DFT results

## amorphous mixed oxide of indium, gallium and zinc in the atomic proportions 2:1:1, In atom (bonded to 4 O; 2.60 Å from the defect) at interstitial H (charge +1; as a hydroxyl; nearest metals In at 2.6 Å, In at 2.8 Å, In at 2.8 Å, In at 3.0 Å and Ga at 3.1 Å)
LAK on r²SCAN geometries results
remark: such values missed their lab check, which had only other elements; a learned potential made the glass
quadrupole coupling C_Q of ¹¹⁵In: 183 MHz

## amorphous mixed oxide of indium, gallium and zinc in the atomic proportions 4:2:3, Ga atom (neighbours O at 1.83, 1.94, 1.95, 1.98 and 2.01 Å; nearest metal Zn at 3.07 Å), defect-free, quenched sample 5
DFT (r2SCAN) results
remark: not checked against measurements; a learned potential made the glass
initial-state Ga 1s binding-energy shift (relative to its element's mean in the defect-free film): 0.31 eV

## vacancy of Mo beside O on S's site in free-standing monolayer 2H-MoS2
dielectric-dependent range-separated hybrid r²SCAN results
most stable charge with Fermi level in mid gap: 0.00 e
highest stable charge: 1 e
lowest stable charge: -2 e

## GaAs(100)-(2×2), ending in As dimers with one H each, band of the bend of AsH bonded to As and two Ga (the lower in wavenumber of 2 such; 4 modes per cell), 1.3 nm² cell
r²SCAN+rVV10 results
harmonic wavenumber (intensity-weighted mean): 546 cm-1
harmonic wavenumber with D in place of H: 392 cm-1